Compound, Space group, Case, Method, Result
CaPdAg4, F-43m, -, r²SCAN, ΔEf -0.19 eV/atom
pyrochlore Hg2Ni2SF6, -, -, r²SCAN+U, volume per atom 14.0 A^3/atom
HfSnO4, I4_1/a, -, r²SCAN with spin–orbit coupling, spin splitting ΔEVB 0.00 meV; spin-splitting parameter α of the valence band 0.00 eV Å; SOC-induced conduction-band spin splitting 0.00 meV; spin-splitting parameter α of the conduction band 0.00 eV Å
C17H11MnN5S2, C2/c, -, r²SCAN+rVV10, on-site magnetic moment m_Mn 3.90 Bohr magnetons
Au9InSn2, P-1, -, r²SCAN, average QTAIM atomic volume of Au 20.0 Å3; average QTAIM atomic volume of In 16.1 Å3; average QTAIM atomic volume of Sn 20.1 Å3
Nb2Rh2InBi, I-42d, -, r²SCAN, calculated VBM–CBM gap 0.59 eV
Y2ZrRu3, Cmmm, -, r²SCAN, wavelength at the reflectance minimum 450 nm; dip reflectivity R_dip 38 %
CaYbPBr, R3m, -, r²SCAN+rVV10, ΔEf -1.79 eV/atom
BiInTe3, P2_1/m, -, r²SCAN+rVV10, "m*_DOS (electrons) 0.51 m₀; effective density of states for electrons at T = 300 K 9e+18 per cm³; energy offset of the second conduction band from the first 0.45 eV; effective mass of holes 0.78 m₀; m*_DOS,h 2.0 m₀; hole effective density of states (Nv) at 300 K 6.9e+19 per cm³"
LaCuZnFeO6, Pc, -, r²SCAN+U, main component Vzz of the EFG tensor at Fe -5.13 ×10²¹ V/m²; iron electric field gradient (EFG) asymmetry parameter 0.06
LiPN2, I-42d, -, r²SCAN, effective hole mass parallel to the ab plane 1.5 m₀; hole mass parallel to the c-axis 1.1 m₀
Ba2Ag2USe5, C2/m, -, r²SCAN+rVV10 shifted to the HSE06 gap, n(0) 2.48; ε∞ 6.17; n(589 nm) 2.70; Δn(λ → ∞) 0.069; birefringence at 589 nm 0.120; threshold energy for direct absorption of 1 per micrometer 2.23 eV
Mg2Pt9Sn, P4/mmm, -, r²SCAN, bulk modulus K 212 GPa
Cs2YCuI6, C2/m, -, r²SCAN+rVV10, main component Vzz of the EFG tensor at Cs -1.95 ×10²¹ V/m²; cesium electric field gradient (EFG) asymmetry parameter 0.89; magnitude of e²qQ/h at the Cs site 0.162 MHz; frequency of the uppermost Cs NQR line 0.032 MHz; main component Vzz of the EFG tensor at Y 3.40 ×10²¹ V/m²; yttrium electric field gradient (EFG) asymmetry parameter 0.35
V3Cr2Ru3, Immm, Ru-99 Mossbauer data, r²SCAN, mean isomer shift δ with respect to metallic ruthenium 0.08 mm/s
RbPaI6, C2/m, -, HSE06, calculated VBM–CBM gap 2.35 eV